Formula; Symmetry; Method; Remark; Energy relative to the composition-weighted average of NiCl2 and NiBr2 in their P21/c forms [meV/atom]
ordered NiBr0.5Cl1.5; P1, triclinic; r²SCAN; doubtful: it includes the strain energy of another functional's geometry; 2.335